DFT results

SevenNet-0 (machine-learned potential) run on Pt8Sb [I4/mmm, tetragonal] (remark: without LO-TO splitting) finished: ω_max(Γ) = 111 1/cm
GGA-PBEsol run on Sc2Ga3AlN6 [Cmmm, orthorhombic] (remark: without LO-TO splitting) finished: ω_max(Γ) = 698 1/cm